First-principles data

NbV₂Ga₂(001) [C2/m], d_slab = 9.7 Å
functional: r²SCAN
surface energy: 2.20 J/m²

Ta5Ru [C2/m], (100) surface, 9.7 Å film
functional: r²SCAN
surface energy: 3.30 J/m²

Co₄Ga₃Ge(110) [P4/mmm], d_slab = 6.0 Å
functional: HSE12
remark: doubtful: it includes the strain energy of another functional's geometry
surface energy: 0.53 J/m²

YZr₄N₄(001) [I4/m], d_slab = 6.8 Å
functional: WC
remark: doubtful: it includes the strain energy of another functional's geometry
surface energy: 1.69 J/m²

B2 ScIr [Pm-3m], (110) surface, 11.3 Å film
functional: LDA
remark: doubtful: it includes the strain energy of another functional's geometry
surface energy: 2.30 J/m²

MgIrRhAl(110) [F4̄3m], d_slab = 6.4 Å
functional: PET-OMat-S (machine-learned potential)
surface energy: 1.83 J/m²

Mg₆PtAg₂(101̄0) [P3̄m1], d_slab = 4.1 Å
functional: HSE06
remark: doubtful: it includes the strain energy of another functional's geometry
surface energy: 0.95 J/m²

Ti₂TaGe(110) [P4/mmm], d_slab = 9.4 Å
functional: HSE12+SOC
remark: doubtful: it includes the strain energy of another functional's geometry
surface energy: 2.06 J/m²

Ta₄W(100) [I4/m], d_slab = 10.9 Å
functional: HSE06
remark: doubtful: it includes the strain energy of another functional's geometry
surface energy: 3.19 J/m²

Zr2N2O [C2/m], (100) surface, 9.5 Å film
functional: PBEsol
surface energy: 1.09 J/m²

BaAu₂(100) [I4₁/amd], d_slab = 8.9 Å
functional: HSE12
remark: doubtful: it includes the strain energy of another functional's geometry
surface energy: 0.65 J/m²

IrSbP(010) [P2₁/c], d_slab = 6.2 Å
functional: r²SCAN
surface energy: 1.29 J/m²